Formula, Space group, Method, Atomic volume [Å³ per atom]
GaAl4As4Sb, "Imm2, orthorhombic", PBEsol, 24.0